{"formula": "21H-carborundum", "case": "+1% biaxial strain in the (0001) plane", "xc": "DFT-HSE06", "computed lowest direct bandgap [eV]": 3.690, "energy relative to the unstrained structure [meV per atom]": 3.958, "avg. in-plane stress (+ = tension) [GPa]": 6.047, "measured": "unstrained SiC (cubic, F-43m): smallest direct gap = 6.0 eV (300 K)"}
{"formula": "RbTl₃I₄", "sg": "Cmmm, no. 65", "xc": "vdW-DF3-opt1", "computed lowest direct bandgap [eV]": 2.116}
{"formula": "SiSe₂ (silicon(IV) selenide)", "sg": "C222₁, no. 20", "xc": "DFT-HSE06", "computed lowest direct bandgap [eV]": 2.897}
{"formula": "Y2MoO6", "sg": "Aea2", "case": "on the lattice of Bi2MoO6", "xc": "DFT-HSE06", "computed lowest direct bandgap [eV]": 4.190}
{"formula": "GaAl₅P₄As₂", "sg": "Cm, no. 8", "xc": "HSE06@PBE", "computed lowest direct bandgap [eV]": 2.300}
{"formula": "SbSe₂", "sg": "C2/m, no. 12", "case": "+1% biaxial strain in the (001) plane", "xc": "GW (G₀W₀@r²SCAN)", "computed lowest direct bandgap [eV]": 1.366}
{"formula": "ordered NbReS₃.₅Te₀.₅", "sg": "Pm, no. 6", "xc": "HSE06+D3(BJ)", "computed lowest direct bandgap [eV]": 1.679, "direction-averaged hole mass mh (harmonic mean) [m_0]": 1.432}
{"formula": "C₃₂H₁₆B₂Co₂O₈", "sg": "P-1, no. 2", "case": "+2.4% uniaxial strain along [100]", "xc": "DSH", "computed lowest direct bandgap [eV]": 4.350}
{"formula": "orthorhombic potassium metaaluminate", "case": "-1.6% biaxial strain in the (001) plane", "xc": "DD-r²SCANH", "computed lowest direct bandgap [eV]": 8.335}
{"formula": "LiAgHgSiTe₄", "sg": "Pc, no. 7", "xc": "DFT-PBEsol", "computed lowest direct bandgap [eV]": 0.546}
{"formula": "In₂Ge₂O₇ (indium digermanate)", "sg": "Fd-3m, no. 227", "case": "+2.4% uniaxial strain along [110], other dimensions held", "xc": "DFT-HSE06", "computed lowest direct bandgap [eV]": 2.910, "energy relative to the unstrained structure [meV per atom]": 5.702, "σ (uniaxial, tension positive) [GPa]": 7.510, "measured": "unstrained In2Ge2O7 (C2/m): band gap = 4.43 eV"}
{"formula": "In₂O (indium(I) oxide)", "sg": "Fd-3m, no. 227", "xc": "DFT-HSE06", "computed lowest direct bandgap [eV]": 1.017}